- Ti2TaIr (110) surface (space group P4/mmm, No. 123), film thickness 6.5 Å: DFT-r2SCAN surface energy σ 2.4 J/m²
- CuBO2 (110) surface (space group I-42d, No. 122), film thickness 6.1 Å: DFT-HSE06 surface energy σ 0.4 J/m²
- RuH (110) surface (space group Fm-3m, No. 225), film thickness 7.0 Å: HISS (remark: doubtful: it includes the strain energy of another functional's geometry) surface energy σ 2.5 J/m²
- Y2FeC2 (010) surface (space group C2/m, No. 12), film thickness 10.0 Å: DFT-r2SCAN surface energy σ 1.2 J/m²
- Hf2IrSi2 (space group Immm), (100) surface, 7.5 Å film: DFT-r2SCAN surface energy σ 2.6 J/m²
- Ta2AuAl (110) surface (space group P4/mmm, No. 123), film thickness 4.0 Å: BEEF-vdW surface energy σ 2.0 J/m²
- Ru2NiCuAl4 (100) surface (space group I4mm, No. 107), film thickness 4.0 Å: DFT-HSE06 (remark: doubtful: it includes the strain energy of another functional's geometry) surface energy σ 2.1 J/m²
- NiAuSn4 (space group P21/c), (001) surface, 13.2 Å film: DFT-PBEsol surface energy σ 0.4 J/m²
- Ru3PtNi2 (100) surface (space group Pmma, No. 51), film thickness 5.6 Å: DFT-HSE06 (remark: doubtful: it includes the strain energy of another functional's geometry) surface energy σ 2.7 J/m²
- Ta3NbV (100) surface (space group C2/m, No. 12), film thickness 13.2 Å: HSE12s (remark: doubtful: it includes the strain energy of another functional's geometry) surface energy σ 2.8 J/m²
- RuRhAlSi (110) surface (space group F-43m, No. 216), film thickness 4.2 Å: HSE12s (remark: doubtful: it includes the strain energy of another functional's geometry) surface energy σ 2.1 J/m²
- BaO3 (space group Aea2), (010) surface, 7.1 Å film: DFT-HSE06 surface energy σ 0.4 J/m²
- CaPd2Sn (100) surface (space group Pna2_1, No. 33), film thickness 7.5 Å: MACE-MPA-0 (machine-learned potential) surface energy σ 0.8 J/m²
- Sr2P (11-20) surface (space group R-3m, No. 166), film thickness 4.5 Å: DFT-r2SCAN surface energy σ 0.6 J/m²
- MgScZrIr (110) surface (space group F-43m, No. 216), film thickness 4.7 Å: DFT-r2SCAN surface energy σ 1.3 J/m²
- Rh3Sn (space group P63/mmc), (10-10) surface, 4.8 Å film: DFT-r2SCAN surface energy σ 1.5 J/m²
- HfO2 (100) surface (space group Pmn2_1, No. 31), film thickness 5.1 Å: MS1 (remark: doubtful: it includes the strain energy of another functional's geometry) surface energy σ 1.9 J/m²
- NiPS (010) surface (space group P2_1/c, No. 14), film thickness 10.9 Å: HSE12s (remark: doubtful: it includes the strain energy of another functional's geometry) surface energy σ 0.2 J/m²
- La6IrCo (10-10) surface (space group R-3, No. 148), film thickness 5.9 Å: DFT-HSE06 (remark: doubtful: it includes the strain energy of another functional's geometry) surface energy σ 0.5 J/m²
- CuSbSe (100) surface (space group Pmn2_1, No. 31), film thickness 5.7 Å: vdW-DF-cx (remark: doubtful: it includes the strain energy of another functional's geometry) surface energy σ 0.7 J/m²
- MoCoNi2 (100) surface (space group I4/mmm, No. 139), film thickness 3.5 Å: DFT-r2SCAN surface energy σ 2.9 J/m²
- Ca2Ni2Zn (space group Immm), (100) surface, 8.2 Å film: DFT-r2SCAN surface energy σ 1.0 J/m²
- LaYRuPd (space group F-43m), (110) surface, 4.9 Å film: MACE-MPA-0 (machine-learned potential) surface energy σ 0.7 J/m²
- ordered Hf0.5Zr0.5TiAs (100) surface (space group I4mm, No. 107), film thickness 3.7 Å: DFT-PBEsol surface energy σ 2.1 J/m²
- NiAu8 (space group I4/mmm), (001) surface, 8.0 Å film: DFT-r2SCAN (remark: doubtful: it includes the strain energy of another functional's geometry) surface energy σ 1.1 J/m²
- Ca3Y (101) surface (space group P4/nmm, No. 129), film thickness 11.1 Å: r2SCAN+SOC (remark: doubtful: it includes the strain energy of another functional's geometry) surface energy σ 0.6 J/m²
- Mo2RhNi (space group Pmmm), (110) surface, 8.8 Å film: vdW-DF-cx (remark: doubtful: it includes the strain energy of another functional's geometry) surface energy σ 3.0 J/m²
- Ta5Mo2 (001) surface (space group C2/m, No. 12), film thickness 21.5 Å: r2SCAN+SOC (remark: doubtful: it includes the strain energy of another functional's geometry) surface energy σ 3.1 J/m²
- Ti5MnRh4 (101) surface (space group P4/mmm, No. 123), film thickness 8.7 Å: MACE-MPA-0 (machine-learned potential) surface energy σ 2.3 J/m²
- In3P2As (100) surface (space group Pmn2_1, No. 31), film thickness 6.3 Å: DFT-r2SCAN surface energy σ 0.7 J/m²
- ordered Hg0.4Zn0.6S0.8Se0.2 (100) surface (space group I-4m2, No. 119), film thickness 7.9 Å: DFT (LDA) (remark: doubtful: it includes the strain energy of another functional's geometry) surface energy σ 0.5 J/m²
- Ba3WO6 (010) surface (space group C2/m, No. 12), film thickness 12.1 Å: MS-PBEl (remark: doubtful: it includes the strain energy of another functional's geometry) surface energy σ 0.5 J/m²